First-principles data

Cl interstitial in an amorphous In-Zn mixed oxide (In:Zn = 1:5 by moles of metal), per-site values, averaged by r2SCAN + transition-state theory (remark: a learned potential made the glass; not checked against measurements; a lower hop is often missed; one hop doesn't show how mobile it is) -> log10(rate/s⁻¹) of the lowest-barrier Cl hop to a new site, q = -1, T = 100 °C -4.4, log10(rate/s⁻¹) of the lowest-barrier Cl hop to a new site, q = -1, T = 250 °C 0.6, log10(rate/s⁻¹) of the lowest-barrier Cl hop to a new site, q = -1, T = 400 °C 3.4
H_O in low-density a-InGaZnO4 (4.75 g/cm³), per-site values, averaged by DD-PBE0 + transition-state theory with r2SCAN prefactors (remark: a learned potential made the glass; not checked against measurements) -> log10(k/s⁻¹) of the lowest-barrier metal-to-metal H hop at 250 °C, q = +1 -1.6, log10(k/s⁻¹) of the lowest-barrier metal-to-metal H hop at 400 °C, q = +1 1.9